Calculated properties

Nb3Se2 (I4/mmm) (scheme: MBD-FI, parts: layers) was studied in the tool for HSE06 with many-body dispersion, where its exfoliation energy E_exf at the HSE06 level with no vdW term equals -0.9 meV/Å^2.
Within HSE06 without dispersion (on r2SCAN+rVV10's structures), AlGeTe (R-3m) (scheme: MBD-FI, parts: layers) is found to have an exfoliation energy E_exf at the HSE06 level with no vdW term of -0.6 meV/Å^2.